Computed values

When Ti5SnSb2 (space group I4/mcm) (temperature: 300) is calculated with Boltzmann equation in PBEsol, the mean frequency-normalised phonon broadening at 300 K from Boltzmann transport with the PBEsol functional is 1.95 % and the interband tunnelling share of κ_lat at 300 K (Boltzmann equation, PBEsol functional) is 8.74 %.